We ran r²SCAN+rVV10 on the C24H20O2N8S16(001) surface in P-1 and found that its surface energy σ is 0.2 J m-2. We ran HSE06 on LaAsS in Pnma and found that its calculated minimum direct band gap is 0.62 eV. When Fe2(S2)(SO4)2·22H2O in P-1 is calculated with r²SCAN+rVV10, the crystal density is 1.83 g/cm³, the E_hull (compound itself excluded from the hull) is 28 meV/atom and the E_coh is 3.72 eV per atom. We ran r²SCAN+rVV10 on Sc2SbS5 in P-1 and found that its crystal density is 3.36 g/cm³, its E_hull (compound itself excluded from the hull) is 53 meV/atom and its E_coh is 4.76 eV per atom. When ZnRh2SnO6 in Cm is calculated with r²SCAN+rVV10, the calculated minimum direct band gap is 0.19 eV. We ran r²SCAN on GeNbO in C2 and found that its calculated bandgap is 0.0 eV. When Sn3Ge in Pmma is calculated with r²SCAN, the bulk modulus K is 48 GPa. We ran r²SCAN+rVV10 on Rh2Se3 in Pbcn and found that its crystal density is 8.11 g/cm³, its E_hull (compound itself excluded from the hull) is -17 meV/atom, its E_coh is 4.47 eV per atom and its D(EF) is 0.06 per eV per atom. We ran r²SCAN on ScTi3N5 in C2/m and found that its calculated bandgap is 0.0 eV. When SrIn2GeO6 in Ibca is calculated with r²SCAN, the atomic volume is 13 Å^3/atom. We ran r²SCAN on Y2In3N5 in R3m and found that its crystal density is 6.32 g/cm³, its E_hull (compound itself excluded from the hull) is 221 meV/atom, its E_coh is 4.56 eV per atom and its D(EF) is 0.01 per eV per atom. When TiTa2AgZnSn2Ge in I4 is calculated with r²SCAN, the atomic volume is 18 Å^3/atom.